H-for-Te substitution in a freestanding 2H-phase MoTe2 monolayer
functional: HSE06
remark: a lower bound, as the guest's own compounds aren't counted; not checked against measurements
defect formation energy in the neutral charge state, Mo-rich limit, H2 gas as the H reservoir: 1.47 eV
defect formation energy in the neutral charge state, Te-rich limit, H2 gas as the H reservoir: 1.97 eV

hexagonal Ti2AlC (P63/mmc), Si interstitial defect
functional: PBEsol on r²SCAN geometries
remark: not checked against measurements
Si defect formation energy (reference: elemental bulk Si): 0.00 eV

gaseous GaMe3(PH3), name: trimethyl(phosphine)gallium
functional: r²SCAN-D4//ωB97X-D3(BJ)
remark: not checked against measurements; the ion is at best metastable
anion vertical detachment energy: 1.01 eV

the gas-phase silylation SiH3N(CH3)2 + SiHCl3 → CH3N(CH3)SiH2SiCl3 + H2
functional: transition-state theory with Eckart tunneling on ωB97M-V//ωB97X-D3(BJ)
remark: not checked against measurements
decadic logarithm of the reaction rate constant in cm³ per molecule per second at 100 °C in the high-pressure limit: -45.7
decadic logarithm of the reaction rate constant in cm³ per molecule per second at 200 °C in the high-pressure limit: -39.3
decadic logarithm of the reaction rate constant in cm³ per molecule per second at 300 °C in the high-pressure limit: -35.2
decadic logarithm of the reaction rate constant in cm³ per molecule per second at 400 °C in the high-pressure limit: -32.2